Calculated properties

We ran r²SCAN on Br2 Cs1 F11 [I4/mcm, #140] and found that its average Bader charge of Cs is 0.98 e, its average Bader charge of Br is 2.50 e and its average Bader charge of F is -0.54 e.
When Sn4 Sr3 [Cmcm, #63] is calculated with r²SCAN, the average Bader volume per Sr atom is 22.2 Å^3 and the average Bader volume per Sn atom is 41.6 Å^3.
When CaYMn2O6 [Pmc21] is calculated with r2SCAN+U, the magnetization M is 0.70 μB/atom.
When Ag4 Mg1 O6 [R-3m, #166] is calculated with r²SCAN, the ab-plane effective electron mass is 1.1 m0 and the m_e* along c is 1.9 m0.
We ran HSE06 on Cr1 Cu2 F6 [Pnnm, #58] and found that its maximum magnitude of the atomic-sphere moment μ(Cr) is 2.45 μ_B and its maximum magnitude of the atomic-sphere moment μ(Cu) is 0.44 μ_B.
We ran r²SCAN on NiSnTe [Pmn21] and found that its real part ε_1 of the complex permittivity for 633 nm light is 0.79 and its absorptive part ε_2 of the complex permittivity for 633 nm light is 39.
When YCuAuSi2 [I-4m2] is calculated with r²SCAN, the Si 3p electron count per atom (filled states) is 3.2 and the centroid of the occupied Si 3p PDOS (E_F = 0) is -4.09 eV.
We ran r2SCAN+rVV10 on Ga2 Hg1 I8 Pb1 [C2/m, #12] and found that its computed direct band gap with SOC is 1.69 eV.
We ran r²SCAN on Ag1 Cd1 F6 Rb2 [I4/mmm, #139] and found that its Rb 4p electron count per atom (filled states) is 6.0, its occupied Rb 4p band centre relative to the VBM is -9.10 eV, its Ag 4d electron count per atom (filled states) is 9.3, its occupied Ag 4d band centre relative to the VBM is -2.75 eV, its Cd 4d electron count per atom (filled states) is 9.9 and its occupied Cd 4d band centre relative to the VBM is -6.32 eV.
We ran r²SCAN on Gd3 Li4 Si4 [Immm, #71] and found that its average Bader volume per Li atom is 3.4 Å^3, its average Bader volume per Gd atom is 19.4 Å^3 and its average Bader volume per Si atom is 33.6 Å^3.
We ran r²SCAN on In1 Mo1 Zr2 [P4/mmm, #123] and found that its nearest-neighbour bond length d(Zr–Mo) is 2.89 Å and its nearest-neighbour bond length d(Zr–In) is 3.08 Å.
We ran r²SCAN on Na1 Sb1 Zn1 [P4/nmm, #129] and found that its interband absorption onset energy is 1.64 eV, its opaque-surface solar absorptance α_sol is 62 %, its visible light transmittance of a 10 nm film is 30 %, its width of the hyperbolic region is 0.06 eV and its average interband ε₂ between 800 and 2500 nm is 0.46.